{"formula": "cubic HfCo₄Ni", "sg": "No. 216", "xc": "r2SCAN", "field gradient Vzz (Hf) [×10²¹ V/m²]": 0.00, "field gradient Vzz (Co) [×10²¹ V/m²]": -4.08, "field gradient's asymmetry (Co)": 0.00, "quadrupole coupling size (Co) [MHz]": 41.4, "highest NQR line (Co) [MHz]": 8.87, "field gradient Vzz (Ni) [×10²¹ V/m²]": 0.00}
{"formula": "tetragonal CaCuAuSi₂", "sg": "No. 119", "xc": "r2SCAN", "field gradient Vzz (Ca) [×10²¹ V/m²]": 0.31, "field gradient's asymmetry (Ca)": 0.00, "quadrupole coupling size (Ca) [MHz]": 0.307, "highest NQR line (Ca) [MHz]": 0.066, "field gradient Vzz (Cu) [×10²¹ V/m²]": -0.49, "field gradient's asymmetry (Cu)": 0.00}
{"formula": "monoclinic CaBiF₅", "sg": "No. 14", "xc": "r2SCAN", "field gradient Vzz (Ca) [×10²¹ V/m²]": 2.08, "field gradient's asymmetry (Ca)": 0.02, "quadrupole coupling size (Ca) [MHz]": 2.05, "highest NQR line (Ca) [MHz]": 0.439, "field gradient Vzz (Bi) [×10²¹ V/m²]": -25.5, "field gradient's asymmetry (Bi)": 0.57}
{"formula": "tetragonal Mg₂Rh₄AlSn", "sg": "No. 123", "xc": "r2SCAN", "field gradient Vzz (Rh) [×10²¹ V/m²]": -1.22, "field gradient's asymmetry (Rh)": 0.45, "field gradient Vzz (Al) [×10²¹ V/m²]": -0.10, "field gradient's asymmetry (Al)": 0.00, "quadrupole coupling size (Al) [MHz]": 0.351, "highest NQR line (Al) [MHz]": 0.105}
{"formula": "La2YNi", "sg": "Cmcm", "xc": "r2SCAN", "field gradient Vzz (La) [×10²¹ V/m²]": -4.31, "field gradient's asymmetry (La)": 0.62, "quadrupole coupling size (La) [MHz]": 21.4, "highest NQR line (La) [MHz]": 4.41, "field gradient Vzz (Y) [×10²¹ V/m²]": 5.18, "field gradient's asymmetry (Y)": 0.22}
{"formula": "hexagonal AgTaS₂", "sg": "No. 194", "xc": "r2SCAN", "field gradient Vzz (Ag) [×10²¹ V/m²]": -18.1, "field gradient's asymmetry (Ag)": 0.00, "field gradient Vzz (Ta) [×10²¹ V/m²]": -11.0, "field gradient's asymmetry (Ta)": 0.00, "quadrupole coupling size (Ta) [MHz]": 843, "highest NQR line (Ta) [MHz]": 181}
{"formula": "orthorhombic Ca₂NiCuGa", "sg": "No. 44", "xc": "r2SCAN", "field gradient Vzz (Ga) [×10²¹ V/m²]": 5.93, "field gradient's asymmetry (Ga)": 0.68, "quadrupole coupling size (Ga) [MHz]": 24.5, "highest NQR line (Ga) [MHz]": 13.2}
{"formula": "orthorhombic VFe₂Rh₃", "sg": "No. 65", "xc": "r2SCAN", "field gradient Vzz (V) [×10²¹ V/m²]": -0.91, "field gradient's asymmetry (V)": 0.52, "quadrupole coupling size (V) [MHz]": 1.15, "highest NQR line (V) [MHz]": 0.240}
{"formula": "orthorhombic CdHf₂TeO₈", "sg": "No. 65", "xc": "r2SCAN", "field gradient Vzz (Cd) [×10²¹ V/m²]": 13.3, "field gradient's asymmetry (Cd)": 0.72, "field gradient Vzz (Hf) [×10²¹ V/m²]": 16.9, "field gradient's asymmetry (Hf)": 0.44, "quadrupole coupling size (Hf) [MHz]": 1379, "highest NQR line (Hf) [MHz]": 290}
{"formula": "La2Cu4GaAl3", "sg": "P-4m2", "xc": "r2SCAN", "field gradient Vzz (La) [×10²¹ V/m²]": 5.82, "field gradient's asymmetry (La)": 0.26, "quadrupole coupling size (La) [MHz]": 29.0, "highest NQR line (La) [MHz]": 6.17, "field gradient Vzz (Ga) [×10²¹ V/m²]": -3.09, "field gradient's asymmetry (Ga)": 0.00}
{"formula": "Mg2UO2(PO4)2", "sg": "C2/m", "xc": "r2SCAN", "field gradient Vzz (Mg) [×10²¹ V/m²]": 1.99, "field gradient's asymmetry (Mg)": 0.38, "quadrupole coupling size (Mg) [MHz]": 9.60, "highest NQR line (Mg) [MHz]": 2.80, "field gradient Vzz (U) [×10²¹ V/m²]": 65.6, "field gradient's asymmetry (U)": 0.35}
{"formula": "hexagonal Ti₂Mn₃Al", "sg": "No. 194", "xc": "r2SCAN", "field gradient Vzz (Ti) [×10²¹ V/m²]": -0.98, "field gradient's asymmetry (Ti)": 0.85, "quadrupole coupling size (Ti) [MHz]": 5.82, "highest NQR line (Ti) [MHz]": 1.15, "field gradient Vzz (Mn) [×10²¹ V/m²]": -3.03, "field gradient's asymmetry (Mn)": 0.18}
{"formula": "monoclinic CsTlWS₄", "sg": "No. 11", "xc": "r2SCAN+rVV10", "field gradient Vzz (Cs) [×10²¹ V/m²]": 2.01, "field gradient's asymmetry (Cs)": 0.19, "quadrupole coupling size (Cs) [MHz]": 0.167, "highest NQR line (Cs) [MHz]": 0.036, "field gradient Vzz (Tl) [×10²¹ V/m²]": 12.5, "field gradient's asymmetry (Tl)": 0.45}
{"formula": "tetragonal SrPt₂Sn₂", "sg": "No. 129", "xc": "r2SCAN", "field gradient Vzz (Sr) [×10²¹ V/m²]": 1.01, "field gradient's asymmetry (Sr)": 0.00, "quadrupole coupling size (Sr) [MHz]": 7.47, "highest NQR line (Sr) [MHz]": 1.25}
{"formula": "monoclinic SrRh₂As₂", "sg": "No. 14", "xc": "r2SCAN", "field gradient Vzz (Sr) [×10²¹ V/m²]": -4.60, "field gradient's asymmetry (Sr)": 0.43, "quadrupole coupling size (Sr) [MHz]": 33.9, "highest NQR line (Sr) [MHz]": 5.57}
{"formula": "tetragonal RbCuF₅", "sg": "No. 123", "xc": "r2SCAN", "field gradient Vzz (Rb) [×10²¹ V/m²]": 0.80, "field gradient's asymmetry (Rb)": 0.00, "quadrupole coupling size (Rb) [MHz]": 2.57, "highest NQR line (Rb) [MHz]": 1.29, "field gradient Vzz (Cu) [×10²¹ V/m²]": -6.27, "field gradient's asymmetry (Cu)": 0.00}